First-principles data

Task: estimate the PBEsol at r2SCAN's lattice result for Be on Si's site next to Sc on Si's site in 4H-SiC (space group P63mc) (4H polytype, charge -1, C1 symmetry) (remark: the structure may be metastable in r2SCAN; the structure changed as it relaxed).
Answer: mean Be–C distance over 3 neighbors of the defect Be atom in a 96-site cell with one k-point 1.806 angstrom